Computed values

r2SCAN predicts that the H_i-V_Ti associate in tetragonal SrTiO3 (charge -3, C1 but nearly Cs symmetry, local vibrational mode: the only one, mainly a stretch of O-H) (remark: the perfect host has unstable modes in r2SCAN) has a proportion of the vibrational mode's kinetic energy localised on the hydrogen of the defect of 0.94, a fraction of the mode's kinetic energy on one O atom 0.97 Å from the defect H atom of 0.06 and an angle of the mode eigenvector to the crystallographic c axis at the defect's hydrogen atom of 87 deg.
one-shot HSE06 on r2SCAN+rVV10 orbitals and geometries predicts that an antipolar o-HfO2 (210) film (Pbca, freestanding, 3 cation layers thick) (indexed on a 10.0 × 5.2 × 5.0 Å cell, bare) (remark: not checked against measurements; it may have no barrier to the lower form; only metastable; the k-mesh can miss a band edge) has a bulk-based electron affinity of the surface with the higher vacuum level of 0.97 eV.
TASK gives oxygen vacancy near the SiO2/Si(110) interface (5.1 Å into the amorphous SiO2 from interface 1, at a site bonded to 2 Si) (remark: one site in one model; shallow levels aren't counted) an equilibrium charge state for any Fermi level position in the Si gap of 0.00 e.
r2SCAN-D4//ωB97X-D3(BJ) gives the gas-phase ion-pair formation e⁻ + LaCl3(PMe3) → LaCl2(PMe3)⁺ + Cl⁻ + e⁻ (remark: not checked against measurements) a 0 K thermochemical limit for the reaction of 6.91 eV.
HSE06-D3(BJ)//r2SCAN+rVV10 predicts that the ligand transfer F* + TiCl4 → Cl* + TiFCl3, which hands Cl to a top Mg atom (originally bonded to 5 F) on (110) facet of MgF2 (1.58 nm² cell) (remark: r2SCAN+rVV10 missed its lab check on barriers; a higher saddle may lie on the way; no saddle was found; the ligand ends on another atom) has an overall energy barrier, desorption included (largest energy rise from any state to any later state) of 1.57 eV.
RPBE on r2SCAN geometries predicts that Ru migration by the vacancy mechanism in RhAl in Pm-3m (starting from Ru on Al's site and a vacancy of Al, whose lowest pair has Ru moved to Rh's site, rich limits set by the pure elements or spontaneous vacancies, ignoring other compounds) (remark: the same calculation in r2SCAN missed its lab check; an upper bound; diffusion in real samples may be far faster) has a Q with thermal equilibrium vacancies (Rh-rich limit) of 1.86 eV and a Q with thermal equilibrium vacancies (Al-rich limit) of 3.44 eV.
r2SCAN+rVV10 gives the ligand transfer O* + POCl3 → O-POCl2* + Cl*, which hands Cl to a top Si atom (originally bonded to 4 O) on amorphous SiO2 with 1.4 free OH per nm² (1.45 nm² cell) (remark: one patch of a glass that a learned potential made; the site is in a strained three-membered ring; the surface is metastable, as it has a lower form) a net Bader charge on the reacting Si atom at the saddle point of 3.25 e, a net Bader charge on the reacting O atom at the saddle point of -1.58 e, a net Bader charge on the reacting P atom at the saddle point of 3.02 e and a net Bader charge on the reacting Cl atom at the saddle point of -0.53 e.
PBEsol on r2SCAN geometries predicts that La_V in N1 V1 in P-6m2, hexagonal (rich limits set by the pure elements or spontaneous vacancies, ignoring other compounds) (remark: not checked against measurements) has a heat of solution of bulk lanthanum at the V-rich limit of 7.45 eV and a heat of solution of bulk lanthanum at the N-rich limit of 4.70 eV.